DFT results

hybrid DFT (HSE06) gives AuLa2Mg4Ni (Amm2, No. 38) an average DOS within approximately ±0.4 eV of the Fermi level of 0.480 states/eV per atom.

DFT (r2SCAN) predicts that AuCuIn6La2 (Amm2, No. 38) has an average DOS within approximately ±0.4 eV of the Fermi level of 0.327 states/eV per atom, a Hill-averaged shear modulus GH of 28.37 GPa, a polycrystalline Young's modulus (Hill) of 75.08 GPa, a largest normal-mode wavenumber at the simulation cell's Brillouin-zone center of 220.0 1/cm, a formation energy referenced to the I4mm phases of LaCuIn3 and LaAuIn3 of 1.711 meV/atom and a Hill-averaged Poisson ratio of 0.324.